crystal	space group	case	functional	result
Ca$_3$Ag$_2$	P4/mbm, tetragonal	-	DFT-PBEsol	lowest zone-centre optic mode frequency (negative when imaginary) 66.39 1/cm
La$_4$Zn$_4$SiGe$_3$	C2, monoclinic	-	DFT-PBEsol	longitudinal wave speed c$_L$ in a polycrystal 4.811 km s⁻¹; v$_t$ (polycrystal) 2.907 km s⁻¹; Debye temperature from elastic wave velocities 340.9 K
PdIn	C2/m	Pb substituting for In (next to 5 In and 6 Pd), 1 in 15	DFT-PBEsol	energy of substitution 0.6 eV
(001)-oriented CaLa$_2$Zn surface	Immm, orthorhombic	18.4 Å thick	vdW-DF-cx	calculated bandgap energy 0.0 eV